TaW7 (Cmmm) | GGA-PBEsol | electronic DOS in a window of about ±0.2 eV centered on the Fermi energy: 0.402 states/eV per atom | modulus of rigidity (Hill average): 143.1 GPa | Young's modulus (Voigt–Reuss–Hill average): 371.7 GPa | Hill-averaged Poisson ratio: 0.299 | polycrystalline longitudinal sound velocity: 5.098 km/s | transverse sound velocity v_t of the polycrystalline aggregate: 2.731 km/s
rhombohedral CrMoC2 (R-3m) | GGA-PBE | electronic DOS in a window of about ±0.2 eV centered on the Fermi energy: 0.521 states/eV per atom | average v_F: 3.765 10⁵ m/s | DOS spin polarization near E_F: 28.36 % | largest on-site spin moment: 1.643 μ_B